formula; space group; case; method; remark; result
Hf7NbN8; C2/m; -; GGA-PBE; doubtful: it includes the strain energy of another functional's geometry; formation enthalpy -1.65 eV per atom
cubic niobium(III) nitride; -; -; GGA-PBEsol; -; "average DOS within approximately ±0.2 eV of the Fermi level 0.423 states/eV per atom; average vF 9.164 10⁵ m/s"
Na3P; Fm-3m; -; GGA-PBEsol; without LO-TO splitting; highest-frequency Γ mode without LO–TO splitting 202 cm⁻¹
ZrSi2O6; C2; -; AM05; -; computed lowest direct bandgap 5.500 eV
ordered Cu2Sb0.25As0.75; Amm2, orthorhombic; -0.5% isotropic strain within the (010) plane; r²SCAN; -; "unit-cell parameter a 3.802 angstrom; b lattice parameter 7.737 angstrom; unit cell dimension c 11.81 angstrom; density 8.169 g/cm3; average nearest-neighbour interatomic distance 2.480 angstrom; distance from copper to the closest atom in its first coordination shell 2.446 angstrom"
ordered CdSe0.5Te0.5; P-4m2, tetragonal; -; HSE06@PBE; -; computed bandgap energy 1.14 eV
Cu3In2AlO6; C2/m; +2% uniaxial strain along [100], other dimensions held; GGA-PBEsol; -; conduction-band effective mass 0.47 m₀
1T-SnSSe; -; -; PBE+D3(BJ); -; K0 35 GPa
BaSr2MgGe2O8; P-3m1, trigonal; -1.5% isotropic strain within the (0001) plane; rigid-ion Morse (force field); -; "strain-induced change in total energy 3.889 meV per atom; average in-plane stress (tensile positive) -2.974 GPa"
Y2Ga2AlN5; I4mm, tetragonal; keeping the Sc2Ga2AlN5 lattice; GGA-PBEsol; -; computed bandgap energy 0.00 eV
ordered SnS0.5SeTe0.5; P3m1, trigonal; -; PBE+D3(BJ); -; formation enthalpy -0.17 eV per atom
Al7As4Sb3; R3m, rhombohedral; -0.5% isotropic strain within the (0001) plane; DFT-LDA; -; volume per atom 24.7 A^3/atom